Simulation summary

Within DFT-r2SCAN, the (10-10) surface of ZrOs2 (P63/mmc) (9.0 Å film) is found to have an E_vac − EF of 3.99 eV.
AgNiIn(100) (I4mm, No. 107) (9.4 Å slab) was studied in DFT-r2SCAN, where its E_vac − EF equals 4.25 eV.
Within DFT-PBEsol, SnGe(0001) (R-3m, No. 166) (21.5-Å-thick slab passivated with hydrogen) is found to have an E_vac − EF of 4.61 eV.
Ti₂CSn MAX phase(11-20) (4.8 Å slab) was studied in DFT-PBE, where its E_vac − EF equals 3.46 eV.
Within optB88-vdW, the (100) surface of Si2CGe (P-4m2) (5.2 Å film) (remark: doubtful) is found to have an E_vac − EF of 4.73 eV.
rock-salt titanium mononitride(001) (Fm-3m, No. 225) (4.2 Å slab) was studied in RPBE, where its E_vac − EF equals 2.42 eV. Experimentally, TiN (Fm-3m) has a work function of 3.74 eV.
A thin (100)-oriented layer of Al₂Cu (around 9 angstroms thick, outermost aluminum swapped out for iridium) was studied in DFT-PBEsol, where its E_vac − EF equals 5.12 eV.
Within DFT-r2SCAN, the (11-20) surface of CoSe (P63/mmc) (5.3 Å film) is found to have an E_vac − EF of 4.97 eV.
The (100) surface of InBi (P4/nmm) (9.9 Å film) was studied in PW91, where its E_vac − EF equals 3.99 eV.
Al₂Ti(111) (Fm-3m, No. 225) (7.1 Å slab) was studied in vdW-DF-cx (remark: doubtful: the cells may differ in a second way, such as a distortion that only some of them made, so their differences needn't come from the stated change), where its E_vac − EF equals 2.78 eV.
A thin (001)-oriented layer of nickel diphosphide (around 14 angstroms thick, outermost phosphorus swapped out for selenium) was studied in DFT-PBE, where its E_vac − EF equals 4.75 eV.
SrCu₂O₃(100) (Cmmm, No. 65) (4.0 Å slab) was studied in DFT-PBE, where its E_vac − EF equals 4.40 eV.
AuCuSb₂(10-10) (P-3m1, No. 164) (7.4 Å slab) was studied in DFT-PBE, where its E_vac − EF equals 4.20 eV.
Within DFT-PBE, FeB-type titanium monosilicide(010) (5.4 Å slab) is found to have an E_vac − EF of 4.14 eV.
B11 TiAg(100) (P4/nmm, No. 129) (5.7 Å slab) was studied in RPBE, where its E_vac − EF equals 3.09 eV.
Within DFT (LDA), a thin (100)-oriented layer of dicopper antimonide (around 8 angstroms thick, outermost copper swapped out for gold) is found to have an E_vac − EF of 4.75 eV.
Within PW91, Ga₂CO(11-20) (P3m1, No. 156) (9.9 Å slab) (remark: doubtful) is found to have an E_vac − EF of 4.81 eV.
ZrVC₂(10-10) (R-3m, No. 166) (5.4 Å slab) was studied in DFT-PBEsol, where its E_vac − EF equals 3.88 eV.
Within WC, WMoGe₂Si₂(100) (C2/m, No. 12) (8.0 Å slab) is found to have an E_vac − EF of 4.48 eV.
Fe₂CoNi(110) (P4/mmm, No. 123) (6.1 Å slab) was studied in DFT-PBEsol, where its E_vac − EF equals 4.95 eV.
Within PBE+D3(BJ), zinc-blende gallium bismide(110) (6.8 Å slab) is found to have an E_vac − EF of 4.24 eV.
Within DFT (LDA), TaNbCN(100) (Pmm2, No. 25) (7.8 Å slab) is found to have an E_vac − EF of 4.23 eV.
An ultrathin sheet of HfZrSe₂Te₂ (Pm, No. 6) (1-layer) was studied in PBE+D3(BJ), where its E_vac − EF equals 4.81 eV.
P2-sodium cobalt oxide(11-20) (4.4 Å slab) was studied in DFT-PBE, where its E_vac − EF equals 3.33 eV.
LuAuSn(110) (F-43m, No. 216) (7.1 Å slab) was studied in DFT-PBE, where its E_vac − EF equals 4.20 eV.
Within DFT-PBE, a (10-10) film of PdTe2 (about 11 Å thick, with Se for the outermost Te) is found to have an E_vac − EF of 5.21 eV.
fcc aluminium(001) (4.0 Å slab) was studied in DFT-PBEsol (remark: doubtful: the result may have an error that comes from the set-up or the analysis), where its E_vac − EF equals 4.36 eV. In experiments on it, the work function is 4.41 eV (fcc, (001) face).
A thin (001)-oriented layer of Ta₂NbSi₆ (~13 Å thick ({0001} of the parent hexagonal lattice), outermost Ta replaced by Hf) was studied in DFT-PBE, where its E_vac − EF equals 3.52 eV.
Within DFT-PBE, the (110) surface of SrHg (Pm-3m) (8.5 Å film) is found to have an E_vac − EF of 2.80 eV.
A (101) film of CaFe2P2 (about 7 Å thick) was studied in DFT-r2SCAN (remark: doubtful), where its E_vac − EF equals 4.67 eV.
Within DFT-r2SCAN, the (010) surface of WMo (Cmmm) (9.0 Å film) is found to have an E_vac − EF of 4.78 eV.
Ta₂WMoSi₈(010) (Cmm2, No. 35) (12.0 Å slab) was studied in RPBE, where its E_vac − EF equals 4.23 eV.